r2SCAN meta-GGA gives A-type yttrium oxide a hole mass (in the ab plane) of 1.7 m_e and a hole mass (along c) of 0.78 m_e.